First-principles data

Crystal	Case	Theory	Remark	Result
Br at the Σ3 (111)[1-10] symmetric tilt grain boundary in fcc Cu	one solute atom per 0.66 nm²	PBEsol	the same calculation in r2SCAN missed its lab check	impurity segregation energy from substitutional solution in bulk copper, energetically most favourable site (negative if bound) 0.00 eV
Mo at the coincidence interface of Cu(111) with Ti-terminated TiN(111)	substituting on the most compressed Cu site, one solute atom per 0.66 nm², matched at 4:3 surface cells, rotated by 30°, TiN strained by -2.4% and -2.4%	r²SCAN	not checked against measurements; an idealized interface, with no sites tried inside the TiN	segregation energy ΔE$_{seg}$ from a bulk Cu substitutional site (negative if bound) -0.22 eV